Simulation summary

According to r2SCAN+rVV10, a bilayer of α-In2Se3-type Ga2Se3 (fourfold side down) on α-In2Se3-type Ga2Se3 (fourfold side up) sliding from AcBbA BcCaB to AcBbA CaAbC stacking (sites lettered from the bottom, anions in capitals) (remark: not checked against measurements) has a single-layer 2D elastic constant C12 of 38.6 N/m.